Simulation summary

1. DyAu2Al2 (P4/nmm): PET-OMat-S (machine-learned potential) (remark: without LO-TO splitting) top optical phonon 342 cm⁻¹
2. GaCr2N (R3m): PET-OMat-S (machine-learned potential) (remark: without LO-TO splitting) top optical phonon 544 cm⁻¹